Computed values

dried amorphous SiO2, with strained, exposed Si and 1.4 free OH per nm², tricarbonyl(trimethylenemethane)ruthenium adsorbed on a full inhibitor layer of aniline (bound by aniline → C6H6N* + H*; 1.4 per nm²), less one molecule per cell,, 1.45 nm² cell by HSE06-D3(BJ)//r²SCAN+rVV10 (remark: not checked against measurements; one patch of a glass that a learned potential made; the slab has a lower form) -> molecular adsorption energy (negative if bound) -0.73 eV
isolated neutral Ga–Hf atom pair, lowest-energy electronic solution found by scalar-relativistic r²SCAN -> energy of the next electron configuration found above the lowest (2 Å apart) 0.13 eV, energy of the next electron configuration found above the lowest (2.2 Å apart) 0.01 eV, energy of the next electron configuration found above the lowest (2.4 Å apart) 0.03 eV
Gd dopant on the Hf site at the 180° (100) domain wall in orthorhombic Pca2_1 HfO₂, unflipped tetragonal distortion, zero polar-layer shift across the wall, q = -1, defect at x = 0.5, y = 0, z = 0.5 of the nonpolar parent cell, areal density 1/(51 Å²) on the wall by HSE06 on r²SCAN+rVV10 geometries (remark: not checked against measurements; uncorrected for its images' field, which can attract the wall) -> size of its energy difference between the two domains 0.005 eV
initially clean bixbyite In₂O₃(111) after adsorption of 6.8 HBr/nm², removal of one surface atom as H2O(g), periodic surface cell, 1.78 nm² in area by RPBE//r²SCAN+rVV10 (remark: not checked against measurements; a rebuilt layer, which a real surface needn't reach; an upper bound) -> removal energy (at the easiest site found, with any ligands taken from the surface) -0.09 eV
initially bare amorphous HfO2, after replacing 2.5 O per nm² by 2 Cl each, removal of one surface atom as HfCl4(g), 1.20 nm² cell by rev-vdW-DF2//r²SCAN+rVV10 (remark: not checked against measurements; a rebuilt layer, which a real surface needn't reach; an upper bound; one patch of a glass that a learned potential made) -> removal energy (at the easiest site found, with any ligands taken from the surface) 5.06 eV
rutile TiO2, (110) film at +3% biaxial strain, space group Ima2 by DFT-PBEsol (remark: not checked against measurements) -> lowest zone-center optical phonon (24-atom cell, no LO-TO splitting) 33 cm-1, highest zone-center optical phonon (24-atom cell, no LO-TO splitting) 783 cm-1
[AgCl(H₂O)₃] species in an aqueous medium, four-coordinate tetrahedral, total spin 0 by ωB97M-V/SMD//B3LYP-D4 with 12 explicit outer waters -> total intrinsic atomic orbital charge on the outer waters 0.03 e
an adatom of Ti on free-standing monolayer GeS (puckered) by r²SCAN+rVV10 -> most stable charge with Fermi level in mid gap 0.00 e